When an O atom (bonded to 2 In and 2 Zn at 1.88 to 2.20 Å) in amorphous phase of In-Ga-Zn-O with 5:1:6 cation stoichiometry (defect-free, quenched sample 1) is calculated with r²SCAN (remark: such values missed their lab check; a learned potential made the glass; the sign means little, as η is near 1), the C_Q (e²qQ/h) of ¹⁷O is 2.00 MHz and the EFG asymmetry parameter η is 0.94.
When one H2 molecule in threefold-coordinated (sp²) amorphous BN (at one cell's bottleneck, in a ring of 8 B and 8 N atoms, centred 2.03 Å from the nearest atom of the undisturbed glass, closest contact H to B 2.16 Å, at the transition state) is calculated with r²SCAN+rVV10 (remark: the glass is a bond-switching model; for the intact gas, which may also react with the glass), the highest harmonic normal-mode frequency of the gas species with the glass network fixed is 4400 cm⁻¹, the 2nd highest harmonic frequency of the guest (host atoms fixed) is 850 cm⁻¹, the 3rd highest harmonic frequency from the guest-only partial Hessian is 610 cm⁻¹, the 4th highest harmonic normal-mode frequency of the gas species with the glass network fixed is 400 cm⁻¹ and the 5th highest harmonic normal-mode frequency of the gas species with the glass network fixed is 210 cm⁻¹.
When the exchange of a host Cu atom with a neighboring Cu vacancy in Cu2Al3 (P-3m1) (2.85 Å jump with fractional vector 0.33, 0.67, 0.32) is calculated with LAK + a wind-force scattering model (remark: the same calculation in r2SCAN missed its lab check; another atom leaves its site on the way; the jump passes through an intermediate minimum), the electromigration wind-force coefficient K, Z*_wind × ρ, with j parallel to the jump vector (negative = force in the direction of electron flow) is -103 μΩ·cm.
When the fcc Cu(111) / 4 atomic planes of bcc Ta(110) / hcp Ru(0001) junction (listed from the bottom up, matched at 25:18:22 surface cells, strained by up to 1.4%, each crystal's close-packed rows turned from the last one's by 10° then 5°) is calculated with r²SCAN (remark: this method missed its lab check; an idealized interface), the work of adhesion (between the lower Cu and the Ta) is 3.51 J/m² and the work of adhesion between the Ta and the upper Ru is 5.31 J/m^2.